DFT results

According to optB88-vdW//r2SCAN+rVV10, Mo(C6H6)2 adsorbed on a full inhibitor layer of butanethiol (bound by BuSH → C4H9S* + ½ H2; 6.1 per nm²), less one molecule per cell, on bare (110) face of tungsten (slab cell with a surface area of 1.48 nm²) (remark: not checked against measurements; a structure isn't fully relaxed; the reference layer relaxed to a lower form) has an adsorption energy for molecular (undissociated) adsorption, negative if favourable of -0.66 eV.
According to rev-vdW-DF2//r2SCAN+rVV10, Co(CO)3(NO) adsorbed on a full inhibitor layer of (dimethylamino)trimethylsilane (bound by SiMe3(NMe2) + H* → SiC3H9* + C2H7N; 0.7 per nm²) on methylated amorphous SiO2 (a model of SiOCH), with 2.8 Si-CH3 and 1.4 OH per nm² (1.45 nm² cell) (remark: not checked against measurements; one patch of a glass that a learned potential made; the slab may have a lower form) has an adsorption energy for molecular (undissociated) adsorption, negative if favourable of -0.41 eV.
According to ωB97M-V//r2SCAN+rVV10, Mo(CO)6 adsorbed on OH-terminated monoclinic HfO2(-111) (2.3 terminal and 2.3 bridging OH nm⁻²) (slab cell with a surface area of 1.31 nm²) (remark: not checked against measurements) has an adsorption energy for molecular (undissociated) adsorption, negative if favourable of -0.95 eV.
According to rev-vdW-DF2//r2SCAN+rVV10, trimethylindium adsorbed on a full inhibitor layer of (dimethylamino)trimethylsilane (bound by SiMe3(NMe2) + H* → SiC3H9* + C2H7N; 2.7 per nm²) on a-Al2O3 slab with 7.2 surface OH per nm² (slab cell with a surface area of 1.11 nm²) (remark: not checked against measurements; one patch of a glass that a learned potential made; the slab has a lower form) has an adsorption energy for molecular (undissociated) adsorption, negative if favourable of -0.60 eV.
According to rev-vdW-DF2//r2SCAN+rVV10, tricarbonyl(trimethylenemethane)ruthenium adsorbed on a full inhibitor layer of p-toluidine (bound by toluidine → C7H8N* + ½ H2; 5.6 per nm²) on clean TiN(100) surface (slab cell with a surface area of 1.78 nm²) (remark: not checked against measurements; its electronic state is in doubt) has an adsorption energy for molecular (undissociated) adsorption, negative if favourable of -0.31 eV.
According to rev-vdW-DF2//r2SCAN+rVV10, bis(ethylcyclopentadienyl)ruthenium adsorbed on a full inhibitor layer of 1-hexene (bound by BuCHCH2 → C6H11* + ½ H2; 4.4 per nm²), less one molecule per cell, on bare (0001) face of ruthenium (slab cell with a surface area of 1.57 nm²) (remark: not checked against measurements) has an adsorption energy for molecular (undissociated) adsorption, negative if favourable of -0.88 eV.
According to r2SCAN+rVV10, (1-ethyl-1,4-cyclohexadiene)(ethylbenzene)ruthenium adsorbed on a full inhibitor layer of 3-hexyne (bound by hexyne → C6H9* + ½ H2; 2.7 per nm²) on bare (111) face of copper (slab cell with a surface area of 1.48 nm²) (remark: not checked against measurements) has an adsorption energy for molecular (undissociated) adsorption, negative if favourable of -0.72 eV.
At the r2SCAN+rVV10 level, tetrakis(dimethylamido)hafnium adsorbed on a full inhibitor layer of 1,2-ethanedithiol (bound by ethanedithiol + NH2* → C2H5S2* + NH3; 3.4 per nm²), less one molecule per cell, on amorphous Si3N4 with 4.3 NH2 and 4.3 NH per nm² (1.16 nm² cell) (remark: not checked against measurements; one patch of a glass that a learned potential made; the reference layer relaxed to a lower form; the slab has a lower form) shows an adsorption energy for molecular (undissociated) adsorption, negative if favourable of -0.97 eV.